Computed values

[DFT (r2SCAN)] melt-quenched amorphous InGaZnO₄ (quench rate 3 K/ps), In atom (bonded to 6 O; 3.32 Å from the defect) at an O vacancy holding one H (charge +1; as H on metal; the missing O was bonded to 3 In and 1 Zn; nearest metals Zn at 2.0 Å, In at 2.0 Å, In at 2.7 Å, In at 3.1 Å and Ga at 3.3 Å) (remark: such values missed their lab check, which had only other elements; a learned potential made the glass): ¹¹⁵In NMR quadrupolar coupling parameter C_Q = -199 MHz, asymmetry parameter of the nuclear quadrupole interaction = 0.34